First-principles data

compound	case	theory	remark	O 1s core-level shift with respect to the mean binding energy in the a-SiO2 interior [eV]
(110)Si/SiO2 structure	O atom (bonded to 1 H at 0.96 Å and 1 Si at 1.61 Å with an angle of 123°; 5.7 Å into the amorphous SiO2 from the interface) in a stack	HSE06 ΔSCF	atoms' shifts narrowly missed their lab check; one small model of the interface	0.31